Computed values

Si dangling bond (back-bonded to two Ge and one Si) near the HfO<sub>2</sub>/SiO<sub>2</sub>/Si<sub>0.75</sub>Ge<sub>0.25</sub>(001) interface with Si<sub>0.75</sub>Ge<sub>0.25</sub> strained to Si, 0.6 Å into the Si0.75Ge0.25 from interface 4, the lower (001) face of Si0.75Ge0.25 against SiO2, Fermi level at the VBM of Si0.75Ge0.25, against H2 molecules
functional: r²SCAN
remark: one site in one model; not checked against measurements
formation energy starting from the H-saturated site, charge state q = 0: 1.01 eV
formation energy starting from the H-saturated site, charge state q = -1: 1.29 eV

rutile titanium dioxide, point defect V<sub>O</sub>, charge 0, spin 1, about C1 symmetry, nucleus: O with 3 Ti at 1.87 to 2.03 Å, 2.03 Å from the atom with the most spin, the higher in isotropic coupling's size of 2 such
functional: PBEsol on HSE06 geometries
isotropic ¹⁷O hyperfine constant A<sub>iso</sub>: 1.86 MHz
axial component of the ¹⁷O hyperfine tensor, (A∥ − A<sub>iso</sub>)/2: -0.82 MHz
¹⁷O nuclear quadrupole coupling e²Qq/h: 1.00 MHz
atomic spin population (Voronoi partitioning): 0.009 electrons

orthorhombic Hf<sub>0.5</sub>Zr<sub>0.5</sub>O<sub>2</sub> capacitor with W(001) electrodes and 6.0 excess oxygen atoms per nm², O atom (bonded to 1 W at 2.02 Å and 2 Hf at 2.11 to 2.32 Å; 1.7 Å into the orthorhombic Hf0.5Zr0.5O2 from the electrode's outer plane that the polarization points away from) in a stack
functional: r²SCAN
remark: one small model of the interface; the stack has a lower, rebuilt form
ground-state atoms-in-molecules (AIM) charge on O: -1.28 e
electron gain on the core-hole atom in bands within about 1 eV of the Fermi level: -0.02

bare Mo(110), reaction Mo(NtBu)2(NMe2)2 → Mo(NtBu)(NMe2)2* + NtBu* (Mo(NtBu)2(NMe2)2 = bis(tert-butylimido)bis(dimethylamido)molybdenum) at a full inhibitor layer of butanal (bound by butanal → C4H7O* + ½ H2; 5.9 per nm²), 1.54 nm² cell, gas at 10 Pa
functional: transition-state theory on optB88-vdW//r2SCAN+rVV10
remark: not checked against measurements; a structure isn't fully relaxed; a surface atom is drawn up, over an unknown barrier; from a constrained structure, not a true saddle; its electronic state is in doubt; the final products' energy is unknown; the inhibitors move aside, over an unknown barrier; with estimated vibrations
log10 of the site-normalised net rate (s⁻¹) at 150 °C, parallel reactions not considered: -65.6
log10 of the site-normalised net rate (s⁻¹) at 250 °C, parallel reactions not considered: -54.3
log10 of the site-normalised net rate (s⁻¹) at 350 °C, parallel reactions not considered: -46.6

amorphous In-Ga-Zn oxide (In:Ga:Zn = 1:3:6), O atom (of a hydroxyl; neighbours Ga at 2.01 Å (which has 4 O), Zn at 2.07 Å (4 O), In at 2.27 Å (5 O); H at 1.013 Å; 1.01 Å from the defect) at interstitial H (charge +1; as a hydroxyl; nearest metals Ga at 2.4 Å, In at 2.6 Å, In at 2.6 Å, Zn at 2.7 Å and Zn at 2.9 Å)
functional: LAK with a full core hole on r2SCAN geometries
remark: such values missed their lab check; a learned potential made the glass
E<sub>onset</sub>(with defect) − E<sub>onset</sub>(without defect) for the same atom's O K-edge absorption: 2.05 eV
E<sub>centroid</sub>(with defect) − E<sub>centroid</sub>(without defect) for the same atom's O K-edge absorption: 0.96 eV

perovskite compound BaTiO<sub>3</sub>, P4mm phase in a (001) film epitaxially constrained to the SrVO<sub>3</sub> lattice, pseudocubic setting with a ≤ b
functional: r2SCAN+rVV10
remark: not checked against measurements; the cell is polar, so this may be a frozen ferroelectric's response
ionic contribution to the polarization based on formal charges: 44.0 μC cm⁻²

ZnO (zinc oxide), nearest-neighbor F<sub>O</sub>–N<sub>O</sub> pair, charge +1, spin 1/2, about Cs symmetry, nucleus: F with 4 Zn at 2.15 to 2.24 Å, part of the defect, 3.21 Å from the atom with the most spin
functional: r2SCAN on HSE06 geometries
remark: in a test radical the isotropic part was over 25% off the all-electron value
¹⁹F isotropic hyperfine interaction A<sub>iso</sub>: -12.9 MHz
¹⁹F dipolar hyperfine coupling T (A∥ = A<sub>iso</sub> + 2T): 0.23 MHz

SiBrCl2 adsorbed on Si-terminated tetragonal WSi2(112)
functional: rev-vdW-DF2
remark: some starts fell apart, so it may be short-lived
shortest silicon-silicon bond from adsorbate to surface: 2.34 Å
r(Cl–Si) within the adsorbate: 2.07 Å
r(Si–Br) within the adsorbate: 2.24 Å

Ru(0001) with 8.9 F/nm² on the terrace, etch step *RuOF2 + *F → RuOF3(g) (the Ru is an adatom, and takes F from the terrace), 1.01 nm² surface cell
functional: r2SCAN+rVV10
remark: not checked against measurements; the open-shell product is less sure
overall activation energy with desorption included, taken as the largest climb from any state to a later one: 4.02 eV

gaseous (benzene)(1,3-cyclohexadiene)ruthenium (Ru(C6H6)(chd)), C atom (bonded to H, 2 C and Ru; C-C 1.41 to 1.42 Å, C-Ru 2.24 Å; one of 6 alike), molecule in vacuo
functional: HSE06 ΔSCF on r2SCAN+rVV10 geometries
remark: its lab check passed, but lacked some of these elements
C 1s core ionization energy (vacuum-level reference, calibrated using one measured peak): 290.40 eV
C 1s chemical shift referenced to the carbon atom bonded to 4 H in the free CH<sub>4</sub> molecule: -0.44 eV

splitting of WO<sub>2</sub>(OH)-OWO<sub>2</sub>OH (model cluster for WO<sub>3</sub>) at its W–O bond by aqueous HF with two etchant molecules taking part, pathway with the new ligand coordinating to the metal first, 3 additional explicit waters, preformed etchant complex at 1 mol/L
functional: ωB97M-V/C-PCM//B3LYP-D4
remark: this method missed its lab check; in ωB97M-V/SMD it lies below a neighboring minimum, so is no barrier from that side; includes the metal's uptake of water; the metal may hold too few waters; forms with a further bridge, which can be much lower, were left out
ΔG<sub>TS1</sub> relative to the sum of the isolated reactants (W–F bond making, T = 25 °C): -6.0 kJ/mol

Si<sub>3</sub>N<sub>4</sub> with an overlayer of SiO<sub>2</sub>, N atom (bonded to 3 Si at 1.70 to 1.79 Å; 3.4 Å from the defect's centre; 3.7 Å into the amorphous Si3N4 from the interface) at a Si dangling bond (backed by two N and one O) (charge 0; spin moment 1 μB; 0.7 Å into the amorphous Si3N4 from the interface) in a stack
functional: r2SCAN ΔSCF on HSE06 geometries
remark: atoms' shifts narrowly missed their lab check; one small model of the interface; the mean of any spin-split line
N 1s core-electron binding energy shift (ΔCEBE), zeroed at the interior average of the amorphous Si<sub>3</sub>N<sub>4</sub> film without the defect: 0.30 eV

a 3-layer stack of InSe in AbbA CaaC AbbA stacking, sites lettered from the bottom, anions in capitals, doped by two symmetric gates, carriers at 300 K, atoms held fixed
functional: r2SCAN+rVV10
remark: not checked against measurements
fraction of carriers in layer 1 from the bottom at an electron density of 1×10¹³ cm⁻²: 0.31
fraction of carriers in layer 2 from the bottom at an electron density of 1×10¹³ cm⁻²: 0.37
fraction of carriers in layer 3 from the bottom at an electron density of 1×10¹³ cm⁻²: 0.31
fraction of carriers in layer 1 from the bottom at an electron density of 3×10¹³ cm⁻²: 0.33
fraction of carriers in layer 2 from the bottom at an electron density of 3×10¹³ cm⁻²: 0.33
fraction of carriers in layer 3 from the bottom at an electron density of 3×10¹³ cm⁻²: 0.33

H/GaN(0001), reaction GeH4(g) + H* → GeH3* + H2(g) (exchange with a surface group; the molecule's H atom bonds to the surface group's H atom, and the rest of the molecule stays on the surface) at a surface Ga atom, three out of four top-layer atoms carry H, 1.05 nm² simulation cell
functional: RPBE//r2SCAN+rVV10
remark: not checked against measurements
E<sub>a</sub> from the adsorbed state: 1.47 eV
relative energy of the transition state (zero = separated reactants): 1.40 eV
reverse barrier from the adsorbed products: 1.38 eV

clean In<sub>0.25</sub>Ga<sub>0.75</sub>N(10-10) surface, reaction NH3(g) → NH2* + H* (dissociative adsorption; NH2 goes to the Ga atom and H to the N atom) at two bonded surface atoms (bare Ga and bare N), 1.39 nm² surface cell
functional: rev-vdW-DF2//r2SCAN+rVV10
remark: not checked against measurements; one random arrangement of the alloy
E<sub>ads</sub> of the unreacted molecule (negative = bound): -1.47 eV
reaction energy from separated reactants to product: -1.81 eV

Al(acac)(CH3) adsorbed on Al-terminated θ-CuAl2(001), acac: acetylacetonate
functional: rev-vdW-DF2
ΔΦ (after minus before adsorption) at one adsorbate per 1.46 nm²: -0.34 eV
maximum harmonic vibrational wavenumber of the adsorbate: 3058 cm⁻¹

amorphous SiO<sub>2</sub> surface bearing 4.1 OH groups per nm², W(CO)6 adsorbed, 1.45 nm² supercell
functional: HSE06-D3(BJ)//r2SCAN+rVV10
remark: not checked against measurements; one patch of a glass that a learned potential made; the slab has a lower form
ΔE<sub>ads</sub> for the molecularly adsorbed state (negative = stable): -0.91 eV

reaction SiBr4* → SiBr3* + Br* on Si-terminated ZrSi2(021) (axes c < a < b)
functional: rev-vdW-DF2
Si-Br bond length in the transition state (breaking bond): 2.45 Å
magnitude of the imaginary vibrational wavenumber at the saddle point, slab kept rigid: 36 cm⁻¹
Bader charge on the adsorbate in the transition state (net): -0.38 e
change in forward activation energy on including zero-point energy: -0.02 eV

β-Si3N4 (P63/m), Cr on Si's site, charge -1, spin 3/2, about Cs symmetry, nucleus: N with 2 Si at 1.68 Å and 1 Cr at 1.89 Å, 1.89 Å from the atom with the most spin
functional: r2SCAN on HSE06 geometries
remark: in a test radical the isotropic part was over 25% off the all-electron value
¹⁴N isotropic hyperfine coupling constant: -3.06 MHz
dipolar hyperfine coupling T of ¹⁴N (A∥ = A<sub>iso</sub> + 2T): 0.76 MHz

Mn2 cluster adsorbed on the bare (100) surface of distorted cubic TaN, putative global minimum, unreacted with the surface
functional: GGA-PBEsol
remark: the same calculation in r2SCAN+rVV10 missed its lab check; rests on an intact structure that is metastable against reacting with the surface; a soft, vacancy-free slab, unlike the real crystal
binding energy per atom relative to isolated adatoms (positive = bound): 0.46 eV
adatom detachment energy (one atom, final state an isolated adatom): 0.92 eV
cluster binding energy per atom with respect to atoms in vacuum (> 0 if bound): 2.99 eV

the reaction acac* + HCOOH* → Hacac* + HCOO* on Rh(211), Hacac: acetylacetone (enol), acac: acetylacetonate
functional: rev-vdW-DF2
remark: not checked against measurements
reaction energy with each species adsorbed separately: -0.58 eV

gas-phase ion-pair formation e⁻ + GaMe(nPr) → GaMe⁺ + nPr⁻ + e⁻
functional: ωB97M-V//ωB97X-D3(BJ)
remark: not checked against measurements
thermochemical threshold E<sub>th</sub>(0 K): 9.06 eV

an isolated pair of neutral Be and Ba atoms, lowest electronic state found, head-on collision, by centre-of-mass energy
functional: scalar-relativistic Hartree-Fock
remark: not checked against measurements
minimum interatomic separation R<sub>min</sub> in a collision at 1 eV: 2.478 Å
minimum interatomic separation R<sub>min</sub> in a collision at 3 eV: 1.970 Å
minimum interatomic separation R<sub>min</sub> in a collision at 10 eV: 1.526 Å
minimum interatomic separation R<sub>min</sub> in a collision at 30 eV: 1.206 Å
minimum interatomic separation R<sub>min</sub> in a collision at 100 eV: 0.869 Å
minimum interatomic separation R<sub>min</sub> in a collision at 300 eV: 0.609 Å

4H-silicon carbide (P6<sub>3</sub>mc), point defect Hg<sub>Si</sub>, h configuration on the Si sublattice, M(q = +1) = 3 μ_B, M(q = 0) = 2 μ_B
functional: HSE06 + one-dimensional multiphonon theory
remark: other routes probably dominate; such values missed their lab check badly, and real capture can be far faster
direct NMP hole capture cross section, 300 K, charge state 0: 2.4e-18 cm²
direct NMP hole capture cross section, 150 K, charge state 0: 2.7e-18 cm²
direct NMP hole capture cross section, 450 K, charge state 0: 2.5e-18 cm²
direct multiphonon hole capture coefficient at room temperature for the defect in charge state 0: 2.2e-11 cm³/s
local Arrhenius activation energy of the cross-section for capturing a hole at charge 0, near 300 K: 0.00 eV

alpha-alumina (R-3c), point defect Gd<sub>Al</sub>
functional: DD-RSH-CAM
remark: a charge may not be stable; the carriers may be the host's own
no-phonon line energy for electron trapping by the defect in charge state +1: 8.18 eV
Franck–Condon relaxation energy on electron trapping by the +1 charge state: 2.00 eV
avg. phonon energy (e⁻ capture at q = +1): 78 meV
lower-bound estimate of the Huang–Rhys parameter S for electron trapping in charge state +1: 25.8
classical barrier for nonradiative electron capture in the +1 charge state: 4.78 eV
luminescence peak if a centre of charge +1 captures an electron radiatively: 6.18 eV

H/Si(111) surface, H-covered everywhere but the reaction site, reaction Si2H6(g) → SiH3* + SiH3* (dissociative adsorption) at two neighbouring top atoms (bare Si and bare Si), 1.15 nm² surface cell
functional: transition-state theory on r2SCAN+rVV10
remark: this method missed its lab check on barriers
log k (base 10, s⁻¹) referenced to the adsorbed state, T = 800 °C: 9.4

amorphous HfO2 between TiN(001) electrodes with 5.2 more O per nm², Ti atom (bonded to 1 O at 1.80 Å and 5 N at 2.09 to 2.24 Å; bonded to the added O; in the electrode's outer plane) at interstitial O (1.8 Å into the amorphous HfO2 from the electrode's outer plane) in a stack
functional: r2SCAN ΔSCF
remark: atoms' shifts narrowly missed their lab check; one small model of the interface; the stack has a lower, rebuilt form; includes a wider rearrangement of the stack; atoms move off their sites
Ti 2p3/2 BE (vs. E<sub>F</sub>, calibrated to one measured line): 455.99 eV
Ti 2p core-level shift relative to the mean binding energy inside the defect-free electrode: 0.94 eV

amorphous In-Ga oxide (In:Ga = 1:2), Ga atom (bonded to 4 O and 1 H; to 5 O without the defect; 1.80 Å from the defect) at an O vacancy holding one H (charge -1; as H on metal; the missing O was bonded to 4 Ga; nearest metals Ga at 1.7 Å, Ga at 2.0 Å, Ga at 2.2 Å, Ga at 2.2 Å and Ga at 3.3 Å)
functional: r²SCAN
remark: such values missed their lab check; a learned potential made the glass; it may ionize in a larger cell; metals trap two of the electrons, and in HSE06 such forms are almost never as stable as charge +1
NQCC C_Q for Ga-71: 14.9 MHz
EFG tensor asymmetry: 0.71

polar orthorhombic (Pca21) ZrO2 with Cr on 12.5% of the cation sites and compensating vacancies on 3.12% of the O sites, stress-free, one quasi-random Zr28Cr4O62 cell, single domain, axis 1 the long one and 3 along the polarization as counted from fluorite
functional: LDA
remark: not checked against measurements
piezoelectric tensor component d<sub>33</sub>: -2.3 pm/V
piezoelectric tensor component d<sub>31</sub>: 1.4 pm/V
piezoelectric tensor component d<sub>32</sub>: -3.5 pm/V
piezoelectric tensor component d<sub>15</sub>: 0.4 pm/V
piezoelectric tensor component d<sub>24</sub>: 10.7 pm/V
d33,f piezo coefficient of a clamped thin film (c-axis direction): -3.19 pm/V

monoclinic zirconia (P2<sub>1</sub>/c), point defect Cl<sub>O</sub>, global-minimum configuration found for each charge state
functional: r²SCAN
remark: not checked against measurements
lowest principal elastic dipole moment at charge -1 and E<sub>F</sub> = E<sub>v</sub> (positive sign: defect expands the lattice): 1.9 eV
elastic dipole tensor, middle principal component, q = -1, E<sub>F</sub> at VBM, positive if the defect expands the lattice: 9.1 eV
largest elastic dipole eigenvalue at charge -1, Fermi energy at the valence-band maximum (positive if the lattice expands): 21.2 eV

an interstitial H2 molecule in amorphous Ga-Zn oxide (Ga:Zn = 1:2), mean over sites beside voids
functional: HSE06 + transition-state theory with r2SCAN prefactors
remark: a learned potential made the glass; not checked against measurements
log10 of the per-second rate, lowest barrier, for H<sub>2</sub> → metal-site H + hydroxyl at charge 0 and 100 °C: 5.9
log10 of the per-second rate, lowest barrier, for H<sub>2</sub> → metal-site H + hydroxyl at charge 0 and 250 °C: 7.5
log10 of the per-second rate, lowest barrier, for H<sub>2</sub> → metal-site H + hydroxyl at charge 0 and 400 °C: 8.4

non-crystalline In-Zn oxide of metal composition In:Zn = 1:1, O atom (bonded to 2 In and 1 Zn; 3.65 Å from the defect) at interstitial H (charge -1; as a hydroxyl; nearest metals In at 2.6 Å, Zn at 2.6 Å, In at 2.6 Å, Zn at 2.7 Å and In at 2.9 Å)
functional: r²SCAN
remark: not checked against measurements; a learned potential made the glass; it may ionize in a larger cell; metals trap two of the electrons, and in HSE06 such forms are almost never as stable as charge +1; without the cell's charged background, about 0.2 eV higher per unit of positive charge; with the core hole its sign may differ
initial-state chemical shift of the O 1s binding energy from its mean in the defect-free film: -0.46 eV
initial-state ΔBE(O 1s) vs. the same atom without the defect: -0.14 eV